DFT results

At the r2SCAN meta-GGA level, an In atom (bonded to 5 O; 3.57 Å from the defect) at interstitial H (charge -1; as a hydroxyl; nearest metals In at 2.5 Å, In at 2.6 Å, In at 2.8 Å, In at 2.9 Å and In at 3.0 Å) in amorphous In2O3 (remark: such values missed their lab check, which had only other elements; a learned potential made the glass; it may ionize in a larger cell; metals trap two of the electrons, and in HSE06 such forms are almost never as stable as charge +1; includes a lasting rearrangement of the glass) shows a ¹¹⁵In quadrupolar coupling constant C_Q of 275 MHz and a quadrupole asymmetry parameter η of 0.34.

According to r2SCAN meta-GGA, an In atom (bonded to 6 O at 2.11 to 2.52 Å) in amorphous In-Ga-Zn oxide (In:Ga:Zn = 10:1:1) (defect-free, quenched sample 5) (remark: such values missed their lab check, which had only other elements; a learned potential made the glass) has a ¹¹⁵In quadrupolar coupling constant C_Q of 195 MHz and a quadrupole asymmetry parameter η of 0.81.